Computed values

According to r2SCAN-L, a neutral Sc antisite on the Cr site in ScWCr4 [F-43m, No. 216] (supercell of 24 atoms) has a near-Fermi-level density of states (DOS, window half-width ≈ 0.4 eV) of 0.647 states/eV per atom. According to DFT-PBEsol, TiS2 [P42/mnm, No. 136] has a near-Fermi-level density of states (DOS, window half-width ≈ 0.4 eV) of 0.220 states/eV per atom, a single-crystal elastic constant C11 of 80.60 GPa, a single-crystal elastic constant C12 of 132.9 GPa, a single-crystal elastic constant C13 of 63.15 GPa, a single-crystal elastic constant C33 of 149.7 GPa and a single-crystal elastic constant C44 of 49.51 GPa.